{"compound": "calcium difluoride", "space_group": "#225", "system": "neutral native fluorine interstitial (F_i), 24-atom cell, Ca-rich growth conditions", "method": "GGA-PBEsol", "ΔEf [eV]": 7.05}
{"compound": "Sc2AlN3", "space_group": "#139", "method": "GGA-PBE", "B0 [GPa]": 203}
{"compound": "Ga3AsSb2", "space_group": "#44", "system": "gallium-site germanium (Ge_Ga) (next to 2 As and 2 Sb), substitution level 1/15", "method": "SevenNet-l3i5 (machine-learned potential)", "substitutional energy [eV]": 0.80}
{"compound": "Ca2SiCO6", "space_group": "#155", "method": "GGA-PBE", "lattice parameter a [Å]": 5.264, "length of lattice vector c [Å]": 16.98}
{"compound": "ordered Cd0.5Hg0.5S", "space_group": "#160", "system": "neutral cadmium vacancy defect (v_Cd), 28-atom cell, μi = μi(pure element)", "method": "DFT-LDA", "remark": "doubtful: it includes the strain energy of another functional's geometry", "ΔEf [eV]": 3.84}
{"compound": "HfC", "space_group": "I4/mmm", "system": "under -0.8% of biaxial strain in the (001) plane", "method": "GGA-PBE", "lattice parameter a [Å]": 3.260, "length of lattice vector c [Å]": 4.663}
{"compound": "Al3As2Sb", "space_group": "#119", "method": "DFT-LDA", "hole eff. mass (directional harmonic avg.) [mₑ]": 0.218}
{"compound": "MoCrC2", "space_group": "P-3m1", "system": "(10-10) surface, 4.9 Å film", "method": "PBE+D2", "remark": "doubtful: it includes the strain energy of another functional's geometry", "surface energy per unit area [J m⁻²]": 2.96}
{"compound": "gallium monotelluride", "system": "gallium-site silicon (Si_Ga) (site 2 of 3) in a sheet, doped with 16.7% silicon", "method": "r2SCAN+D3(BJ)", "remark": "doubtful", "work function [eV]": 3.28}
{"compound": "ordered K0.5Na0.5I", "space_group": "#166", "method": "PW91", "effective mass of electrons [mₑ]": 0.31}
{"compound": "Sn4GeC3", "space_group": "#215", "method": "PW91", "E_form [eV atom⁻¹]": 0.78}
{"compound": "ordered Sn0.25Si0.75O2", "space_group": "#65", "method": "GGA-PBE", "calculated maximum bandgap in the neighbourhood of the Fermi energy [eV]": 3.525, "calculated highest occupied to lowest unoccupied eigenvalue gap [eV]": 3.525}
{"compound": "InGaNSb", "space_group": "#156", "method": "PET-OMat-S (machine-learned potential)", "c44 [GPa]": 13.74, "νH": 0.370, "longitudinal wave speed cL in a polycrystal [km s⁻¹]": 3.834, "transverse elastic wave velocity in the polycrystal [km s⁻¹]": 1.742, "elastic-constant Debye temperature TD [K]": 207.4}
{"compound": "(10-10) cesium calcium tribromide surface", "space_group": "#194", "system": "film thickness 20.0 Å", "method": "RPBE", "remark": "doubtful: it includes the strain energy of another functional's geometry", "surface energy per unit area [J m⁻²]": 0.03}
{"compound": "(100) E-phase TiNiSi surface", "system": "film thickness 9.2 Å", "method": "GGA-PBE", "⟨dNN⟩ [Å]": 2.380, "slab thickness between the outermost nuclei [Å]": 8.878, "shortest interatomic distance [Å]": 2.238}
{"compound": "Al3InSb3N", "space_group": "R3m", "method": "GGA-PBEsol", "volume per atom [A^3/atom]": 24.6}